Simulation summary

V5Ru in No. 65, +1.5% (100) biaxial strain, out-of-plane dimension fixed by r2SCAN meta-GGA => mean distance to the nearest neighbour 2.584 Å, shortest distance from V to its first shell of neighbours 2.582 Å, longest distance from V to its first shell of neighbours 3.058 Å
HfAlC2 in P4/mmm, -2.4% uniaxial strain along [001] by r2SCAN meta-GGA => mean transverse strain 0.553 %